First-principles data

At the PBEsol ΔSCF on r²SCAN+rVV10 geometries level, an F atom (bonded to Ta; one of 3 alike) of intact adsorbed TaF5 on HfO2 (amorphous, 6.7 surface OH per nm²) (coverage 0.84 per nm²) (remark: its lab check passed, but had no case like this; one small patch, and a learned potential made the glass) shows a F 1s BE (vs. E_vac of the adsorbate-free surface, one-point calibration to experiment) of 689.70 eV.